crystal & space group & theory & refractive index for 589 nm light polarised parallel to the b-axis & refractive index at 589 nm for light polarized at 22° to a & 589 nm refractive index for polarization 45° off the c-axis \\
\hline
Rb$_2$ZrCl$_8$ (rubidium zirconium chloride) & C2/m, No. 12 & r2SCAN+rVV10 shifted to the HSE06 gap & 1.68 & 1.69 & 2.01 \\